DFT results

* Rh3V2 in Immm, (110) face, 6.5 Å thick film: PET-OMAD-S (machine-learned potential) specific surface energy 2.3 J/m2
* NiP3Si2 in Imm2, (100) face, 5.2 Å thick film: PBEsol specific surface energy 1.0 J/m2
* Ga5Mn2Ti in I4/mmm, (100) face, 7.6 Å thick film: vdW-DF-C09 (remark: doubtful: it includes the strain energy of another functional's geometry) specific surface energy 1.8 J/m2
* Au4GaSc2Zn in R-3m, (10-10) face, 5.3 Å thick film: r2SCAN+SOC (remark: doubtful: it includes the strain energy of another functional's geometry) specific surface energy 0.9 J/m2